DFT results

| compound | symmetry | theory | result |
|---|---|---|---|
| monoclinic As2Te2Se | P21/c, No. 14 | hybrid DFT (HSE06) | computed least direct gap 1.42 eV |
| triclinic TaNbO2I4 | P1, No. 1 | r²SCAN+D4 | computed least direct gap 1.12 eV |
| monoclinic Al2SnO5 | Cm, No. 8 | DFT (r2SCAN) | computed least direct gap 4.00 eV |
| hexagonal MoB2S4 | P63/mmc, No. 194 | hybrid DFT (HSE06) | computed least direct gap 2.47 eV; computed band gap with spin-orbit coupling 1.86 eV |